With r2SCAN meta-GGA, we obtain for SrCu$_{4}$Ga$_{2}$ (I4/mcm) a CIELAB lightness of 74, a colour parameter a* of 7, a CIE b* of 2 and a CIELAB chroma C* of 8.